Simulation summary

According to PBEsol on HSE06 geometries, aluminum replacing titanium in rutile titanium(IV) oxide (charge +1, spin 1, about Cs symmetry, nucleus: Ti with 6 O at 1.84 to 2.15 Å, 2.15 Å from the atom with the most spin, mean of 2 alike) has an isotropic ⁴⁷Ti hyperfine coupling a of 1.08 MHz, an axial ⁴⁷Ti hyperfine coupling b (A∥ = a + 2b) of -0.08 MHz, a quadrupole coupling eQVzz/h of ⁴⁷Ti of -11.3 MHz and a net spin on the atom (in its Voronoi cell) of -0.021 electrons.